{"compound": "YPt₂Ge", "space_group": "No. 62", "method": "r²SCAN", "Vzz at the Y nucleus [×10²¹ V/m²]": -5.26, "EFG asymmetry (Y)": 0.34, "Vzz at the Ge nucleus [×10²¹ V/m²]": 4.89, "EFG asymmetry (Ge)": 0.28, "Ge quadrupolar coupling constant CQ (absolute value) [MHz]": 23.2, "highest-frequency Ge NQR line [MHz]": 3.84}
{"compound": "Hf₆ON₂", "space_group": "No. 162", "method": "r²SCAN", "reflectance (λ = 450 nm) [%]": 41, "reflectance (λ = 550 nm) [%]": 45, "reflectance (λ = 633 nm) [%]": 41, "reflectance (λ = 650 nm) [%]": 39}
{"compound": "Hf₃NiAl₃Ge₂", "space_group": "No. 189", "method": "r²SCAN", "electronic density of states N(EF) with SO coupling [per eV per atom]": 0.43}
{"compound": "Sr₂AuGa", "space_group": "No. 11", "method": "r²SCAN", "volume-normalized absorption cross section of a small nanosphere in water (400–700 nm) [μm²/μm³]": 35, "volume-normalized absorption cross section of a small nanosphere in water (700–1350 nm) [μm²/μm³]": 7.1}
{"compound": "Ag₆SnBi", "space_group": "No. 187", "method": "r²SCAN", "smallest silver–silver separation d_min [Å]": 2.88, "Ag–Sn nearest-neighbor distance [Å]": 3.02, "Ag–Bi nearest-neighbor distance [Å]": 3.06}
{"compound": "KErP4O12", "space_group": "P21", "method": "r²SCAN", "oxygen 2p occupation number per atom": 5.0, "centroid of the occupied O 2p PDOS (E_VBM = 0) [eV]": -2.93}
{"compound": "LaPtO₃", "space_group": "No. 12", "method": "r²SCAN", "calculated direct gap Eg,dir with spin-orbit coupling included [eV]": 1.21}
{"compound": "Sc₅IrCu₄", "space_group": "No. 123", "method": "r²SCAN", "wavelength at the reflectance minimum [nm]": 460, "reflectance at the dip minimum [%]": 30}